According to r2SCAN, hexagonal Mg2OsSi (space group P63/mmc) has a shear modulus of 61 GPa and a Young's modulus of 155 GPa.

At the r2SCAN+rVV10 level, tetragonal Cd2PbTe4 (105) (space group I-42m) shows a surface energy of 0.28 J/m2.